Calculated properties

underdense amorphous InGaZnO₄ of density 5.24 g/cm³, Zn atom (bonded to 5 O; to 4 O without the defect; 2.49 Å from the defect) at interstitial H (charge -1; as a hydroxyl; nearest metals Ga at 2.4 Å, Zn at 2.5 Å, Ga at 2.6 Å, Zn at 2.6 Å and Zn at 3.0 Å) / r2SCAN (remark: such values missed their lab check; a learned potential made the glass; metals trap two of the electrons, and in HSE06 such forms are almost never as stable as charge +1; includes a lasting rearrangement of the glass) / ⁶⁷Zn NQCC (C_Q) 23.0 MHz / electric field gradient asymmetry parameter 0.19